First-principles data

Task: estimate the r2SCAN meta-GGA result for Hf3Zr7 (Immm).
Answer: mean atoms-in-molecules (AIM) charge on Hf -0.70 e and mean atoms-in-molecules (AIM) charge on Zr 0.30 e

Q: What does HSE06 hybrid DFT give for monoclinic I$_2$SSb$_2$Se (Pm)?
A: The computed smallest direct band-gap energy E$_g$,dir is 1.78 eV, the computed electronic band gap E$_g$ with SOC included is 1.59 eV and the computed min. direct gap (incl. SOC) is 1.63 eV.

Task: estimate the r2SCAN meta-GGA result for tetragonal AlIr$_2$Ni$_2$Ti$_2$Zn (P$\bar{4}$m2).
Answer: DOS at E$_F$ 0.49 per eV per atom

Q: What does r2SCAN meta-GGA give for V4Ru5Cu (P4/mmm)?
A: The imaginary part of the interband dielectric function at 3 eV is 33 and the imaginary part of the interband dielectric function at 5 eV is 11.

Task: estimate the r2SCAN+rVV10 result for La3Se2S (P-3m1).
Answer: average Bader volume of La 23.2 Å^3, average Bader volume of Se 32.4 Å^3 and average Bader volume of S 28.3 Å^3

Task: estimate the r2SCAN meta-GGA result for tetragonal Ca$_2$CuPd$_3$Si$_4$ (P$\bar{4}$m2).
Answer: width of the hyperbolic frequency range 0.00 eV and mean interband ε″ (800–2500 nm) 34

Task: estimate the r2SCAN+rVV10 result for cubic Ca$_3$I$_3$P (I4$_1$32).
Answer: single-crystal elastic constant C11 59.6 GPa, single-crystal elastic constant C12 11.6 GPa and single-crystal elastic constant C44 16.8 GPa

Q: What does r2SCAN meta-GGA give for Sc5ZrPd6 (Immm)?
A: The ε$_1$ at 633 nm is -5.2 and the imaginary part of the dielectric function at 633 nm is 6.2.